CoCu (space group P6₃/mmc) by MACE-MPA-0 (machine-learned potential) -> shear modulus (Hill average) 70.91 GPa, Young's modulus (Hill average) 186.8 GPa, elastic constant C11 307.0 GPa, elastic constant C12 170.2 GPa, elastic constant C13 78.19 GPa, elastic constant C33 281.0 GPa
TaCo₂Al (space group P4/mmm) by MACE-MPA-0 (machine-learned potential) -> energy of formation -0.40 eV per atom